formula & space group & system & functional & remark & result \\
\hline
L10 ZnNi & P4/mmm, tetragonal & biaxial ε$_{∥}$ = -0.8%, (001) plane & DFT (PBE) & without LO-TO splitting & highest optical phonon frequency at Γ 250 1/cm \\
Ga$_{2}$InP$_{2}$As & I-4m2, tetragonal & - & PET-OMat-S (machine-learned potential) & - & Hill-averaged shear modulus G$_{H}$ 36.58 GPa; Hill-averaged Young's modulus 92.27 GPa; second-order elastic constant C$_{11}$ 120.9 GPa; second-order elastic constant C$_{12}$ 25.03 GPa; second-order elastic constant C$_{13}$ 47.29 GPa; second-order elastic constant C$_{33}$ 98.44 GPa \\
LaZnSbO & P4/nmm & - & DFT (r2SCAN) & - & mean atomic volume 21.5 A^3/atom \\
MoW$_{2}$O$_{9}$ & Cmmm, orthorhombic & - & DFT (PBE) & - & formation energy from the elements -2.05 eV atom⁻¹ \\
Cs2BiPO4 & C2 & - & DFT (PBE) & doubtful & b 9.857 angstrom \\
Ga$_{2}$NP & Pmc2$_{1}$, orthorhombic & - & DFT (PBE) & - & mean atomic volume 15.9 A^3/atom \\
NiMo & R-3m, rhombohedral & - & PW91 & - & formation energy from the elements 0.18 eV atom⁻¹ \\
Sn$_{3}$SiO$_{8}$ & R-3, rhombohedral & biaxial ε$_{∥}$ = +2.4%, (0001) plane & MACE-MPA-0 (machine-learned potential) & - & mean atomic volume 10.7 A^3/atom \\